Computed values

## SrTlO6I in P312
MACE-MPA-0 (machine-learned potential) results
single-crystal elastic constant C44: 27.63 GPa
νH: 0.315
isotropic aggregate VP: 4.276 km s⁻¹
S-wave velocity of the polycrystalline material: 2.224 km s⁻¹
elastic-constant Debye temperature TD: 293.0 K

## ordered Hg₀.₈Zn₀.₂Se₀.₂Te₀.₈ in I4̄m2
Stillinger-Weber (force field) results
single-crystal elastic constant C44: 18.50 GPa
νH: 0.344
isotropic aggregate VP: 2.956 km s⁻¹
S-wave velocity of the polycrystalline material: 1.440 km s⁻¹
elastic-constant Debye temperature TD: 152.7 K

## MnIn₃Co₂S₈ in R3̄m
SevenNet-l3i5 (machine-learned potential) results
single-crystal elastic constant C44: 18.13 GPa
νH: 0.354
isotropic aggregate VP: 4.578 km s⁻¹
S-wave velocity of the polycrystalline material: 2.174 km s⁻¹
elastic-constant Debye temperature TD: 266.4 K

## CdBeO₂ in I4̄2d
PET-OMat-S (machine-learned potential) results
single-crystal elastic constant C44: 84.36 GPa
νH: 0.316
isotropic aggregate VP: 6.009 km s⁻¹
S-wave velocity of the polycrystalline material: 3.115 km s⁻¹
elastic-constant Debye temperature TD: 469.9 K

## Pd₂B in P6₃/mmc
MACE-MPA-0 (machine-learned potential) results
single-crystal elastic constant C44: 23.68 GPa
νH: 0.388
isotropic aggregate VP: 4.446 km s⁻¹
S-wave velocity of the polycrystalline material: 1.901 km s⁻¹
elastic-constant Debye temperature TD: 272.7 K

## Ga₂Rh in Fm3̄m, in the RhSn₂ lattice
DFT-PBEsol results
single-crystal elastic constant C44: 20.03 GPa
νH: 0.166
isotropic aggregate VP: 2.661 km s⁻¹
S-wave velocity of the polycrystalline material: 1.685 km s⁻¹
elastic-constant Debye temperature TD: 199.7 K

## CuRh₂ScB in P4/mmm
PET-OMat-S (machine-learned potential) results
single-crystal elastic constant C44: 14.10 GPa
νH: 0.364

## In2Ga2N3As in R3m
PET-OMAD-S (machine-learned potential) results
single-crystal elastic constant C44: 38.46 GPa
νH: 0.342
Vickers hardness predicted by an empirical model: 5.958 GPa
isotropic aggregate VP: 5.103 km s⁻¹
S-wave velocity of the polycrystalline material: 2.501 km s⁻¹
elastic-constant Debye temperature TD: 331.9 K

## Sn₂Mn₂Sm in I4/mmm
SevenNet-0 (machine-learned potential) results
remark: not the ground state
single-crystal elastic constant C44: 15.41 GPa
νH: 0.389
isotropic aggregate VP: 3.289 km s⁻¹
S-wave velocity of the polycrystalline material: 1.404 km s⁻¹
elastic-constant Debye temperature TD: 168.6 K

## Al₅PBi₂Sb₂ in I4̄m2
MACE-MPA-0 (machine-learned potential) results
single-crystal elastic constant C44: 28.68 GPa
νH: 0.329
isotropic aggregate VP: 4.244 km s⁻¹
S-wave velocity of the polycrystalline material: 2.144 km s⁻¹
elastic-constant Debye temperature TD: 233.1 K

## ordered Cd₀.₅Zn₀.₅S₀.₇₅Te₀.₂₅ in R3m
SevenNet-l3i5 (machine-learned potential) results
single-crystal elastic constant C44: 12.34 GPa
νH: 0.369
isotropic aggregate VP: 3.881 km s⁻¹
S-wave velocity of the polycrystalline material: 1.768 km s⁻¹
elastic-constant Debye temperature TD: 202.3 K

## Sn₂WO₆ in P4₂/mnm
PET-OMat-S (machine-learned potential) results
single-crystal elastic constant C44: 69.21 GPa
νH: 0.312
isotropic aggregate VP: 6.193 km s⁻¹
S-wave velocity of the polycrystalline material: 3.236 km s⁻¹
elastic-constant Debye temperature TD: 464.1 K